Calculated properties

Formula  Case  Method  Remark  Segregation energy from a substitutional site in bulk Rh (negative if bound) [eV]
fcc Rh Σ9 (114)[1-10] symmetrical tilt grain boundary with Ta impurity  one solute per 1.23 nm² of GB, occupying the Rh site that is most compressed  r²SCAN  this method missed its lab check  0.33